Calculated properties

CaCdCl₂O₂Pb in Cm / DFT (PBEsol) / formation energy: -1.72 eV/atom
HfS₄V in P6̄m2 / MS-B86bl (remark: doubtful: it includes the strain energy of another functional's geometry) / formation energy: -0.99 eV/atom
AlAs₄BGa₂ in R3m / rMS-RPBEl / formation energy: -0.17 eV/atom
Ir₅V in P4/mmm / HSE06 hybrid DFT / formation energy: -0.21 eV/atom